First-principles data

Formula  Space group  Case  Functional  Volume [Å³ per atom]
LaPtPb$_2$Si  I4mm  -2.4% strain applied along the [110] axis  DFT (PBEsol)  24